Calculated properties

Sb in GaN was studied in HSE06 configuration-coordinate curves (equal parabolas), with PBE+U band edges corrected to HSE06, where its barrier to hole capture equals 0.597 eV.

Within VASP (PBE+U), Zn incorporated into Al18Ga18N36 is found to have a barrier to hole capture of 0.0525 eV, a log10 of the hole capture coefficient of -5.41 cm³/s and a luminescence energy of 3.13 eV.

Hg in Al2Ga34N36 was studied in VASP (PBE+U), where its barrier to hole capture equals 0.474 eV, its DLTS peak temperature equals 530 K and its luminescence energy equals 2.14 eV.

Al24Ga12N36 with the C–Si pair defect was studied in HSE06 configuration-coordinate curves (equal parabolas), with PBE+U band edges corrected to HSE06, where its barrier to hole capture equals 0.0363 eV.

Ba incorporated into Al3Ga33N36 was studied in HSE06 configuration-coordinate curves (equal parabolas), with PBE+U band edges corrected to HSE06, where its barrier to hole capture equals 0.459 eV.

C in Al9Ga27N36 was studied in HSE06 configuration-coordinate curves (equal parabolas), with PBE+U band edges corrected to HSE06, where its barrier to hole capture equals 0.274 eV.

Hg incorporated into Al6Ga28In2N36 was studied in VASP (PBE+U), where its barrier to hole capture equals 0.381 eV and its radiative electron capture coefficient equals 0.281 10⁻¹³ cm³/s.